Computed values

- YAgOS (I-4m2, #119): PBE volume 18.3 Å³/atom
- CuSn2ZnO4 (P4mm, #99): PBE+D3(BJ) volume 15.9 Å³/atom
- ZnIn (Pmma, #51): PBE volume 21.8 Å³/atom
- TiGeO4 (Cmmm, #65), biaxially strained by +0.5% in the (010) plane: PET-OMAD-S (machine-learned potential) volume 10.0 Å³/atom